1. nitrogen incorporated in place of oxygen in an amorphous oxide of In, Ga and Zn in the atomic ratio 2:1:3, at an O site originally bonded to Ga at 1.89 Å, In at 2.09 Å, In at 2.19 Å: HSE06 hybrid DFT (remark: a learned potential made the glass; not checked against measurements, and a related check on crystals missed; the RPA puts such levels lower in energy; one site in one model; may include the glass's own relaxation) transition level below conduction band (+1/-1) 0.30 eV
2. nitrogen substituting for oxygen in amorphous indium gallium oxide with In:Ga = 3:1, at an O site originally bonded to Ga at 1.84 Å, Ga at 1.98 Å, In at 2.24 Å, In at 2.43 Å: DD-PBE0 (remark: a learned potential made the glass; not checked against measurements, and a related check on crystals missed; a single hole may be bound too weakly; one site in one model) transition level below conduction band (+1/0) 0.33 eV, transition level below conduction band (0/-1) 0.86 eV, transition level above valence band (+1/0) 2.68 eV, transition level above valence band (0/-1) 2.15 eV